| Crystal | Space group | Case | Theory | Lattice constant a [Å] | Lattice constant c [Å] | Mean distance from the doped site to its 6 nearest neighbours [Å] | Change in volume per atom [%] |
|---|---|---|---|---|---|---|---|
| N2 Sc1 Ta1 | #194 | C<sub>N</sub>, 1 in 16 | r2SCAN | 3.075 | 10.61 | 2.208 | 0.576 |